{"compound": "CdZn4S5", "space_group": "R3m", "system": "N substituting for S (site 2 of 5), 6.67% N", "method": "GGA-PBE", "lattice parameter a [Å]": 3.858, "c-axis lattice parameter [Å]": 47.92, "⟨d⟩ from the doped site to its 4 NNs [Å]": 1.995, "relative change in mean atomic volume [%]": -3.417}
{"compound": "Ga4Te3S", "space_group": "P3m1", "system": "Bi substituting for S, 1 in 4", "method": "PBE+D4", "theoretical HOMO-LUMO energy gap ΔEHL [eV]": 0.000}